DFT results

Electrons in NaLiSe in Pnma was studied in HSE06 + spin-orbit coupling, where its highest power factor over relaxation time (300 K) equals 2.0 ×10¹⁰ W/(m K² s), its highest power factor over relaxation time (600 K) equals 5.5 ×10¹⁰ W/(m K² s) and its highest power factor over relaxation time (900 K) equals 9.7 ×10¹⁰ W/(m K² s).